Simulation summary

| Compound | Symmetry | System | Method | Remark | Strain energy [meV/atom] |
|---|---|---|---|---|---|
| BaSrZr2O6 | Imm2, orthorhombic | (010) in-plane biaxial strain of -3% | revPBE | doubtful: it includes the strain energy of another functional's geometry | 63.73 |
| CuAu-ordered Ga0.5Al0.5N | P-4m2, tetragonal | +3% strain along the [001] axis, no transverse cell relaxation | DFT-LDA | - | 8.115 |